## CuPdNi₂ (P2/m, No. 10)
optB88-vdW results
remark: doubtful: it includes the strain energy of another functional's geometry
energy of mixing from PdNi and CuNi in the R-3m structure: 0.557 meV/atom